Simulation summary

H3PO4-assisted hydrolysis of the Si–O bond in the SiO2 cluster model Si(OH)2F-OSi(OH)3 in aqueous solution, 3 added explicit waters, c(etchant) = 1 mol/L, associative path instead of the lowest path located / LC-ωPBE-D3(BJ)/SMD//B3LYP-D4 (remark: this method missed its lab check) / Gibbs free energy barrier at 25 °C (largest rise from the reactants or any preceding minimum): 57.7 kJ mol⁻¹
Si-Ge oxidation reaction of SiH2(OH)-GeH3 (a molecular model of SiGe) with aqueous peroxyacetic acid, 3 extra explicit H2O, [etchant] = 1 M, one-step oxidation, not the lowest path found / PBE0-D3(BJ)/SMD//B3LYP-D4 (remark: this method missed its lab check; ωB97M-V's barriers for Ge and SiGe are far above those from measured etch rates) / Gibbs free energy barrier at 25 °C (largest rise from the reactants or any preceding minimum): 83.3 kJ mol⁻¹
aqueous cleavage of the Si-O bond of SiH-O at a corner of the cage Si4O6, whose other corners bear H (a cluster model of hydrogen silsesquioxane) by water, associative pathway in pure water, 3 extra explicit H2O / ωB97M-V/SMD//B3LYP-D4 (remark: this method missed its lab check) / Gibbs free energy barrier at 25 °C (largest rise from the reactants or any preceding minimum): 52.9 kJ mol⁻¹ / log10(k_Eyring/s⁻¹) per bond at 25 °C in pure water: 3.5
Si–N bond-breaking reaction between HF2⁻ and a cluster mimicking silicon nitride (Si(NH2)F2-NH2) under aqueous conditions, extra explicit waters: 3, etchant: 1 M, mechanism: associative / ωB97M-V/SMD//B3LYP-D4 (remark: this method missed its lab check; ωB97M-V's Si-N barriers are far below those from measured etch rates) / Gibbs free energy barrier at 25 °C (largest rise from the reactants or any preceding minimum): 39.6 kJ mol⁻¹ / lg(k/s⁻¹) per bond from Eyring theory at 25 °C and c(etchant) = 1 mol/L: 5.8 / log_10 of the per-bond second-order Eyring rate constant (M⁻¹ s⁻¹) at 25 °C in the dilute limit: 5.8